Simulation summary

p(2×2) asymmetric-dimer reconstruction of clean Si(100), surface Si atom (bonded to 3 Si, and to Mo of the adsorbate; 0.3 Å below the adsorbate-free surface's top heavy atom) beside reacted MoOCl4 (split into Cl2MoO (on Si) and 2 × Cl (on Si)), coverage 0.85 per nm²
functional: PBEsol ΔSCF on r²SCAN+rVV10 geometries
remark: its lab check passed, but had no case like this; other products may be lower
Si 2p3/2 XPS binding energy referred to the vacuum level of the surface before adsorption and calibrated to a single measured peak: 104.50 eV
ΔEB(Si 2p3/2) relative to the substrate line: 0.16 eV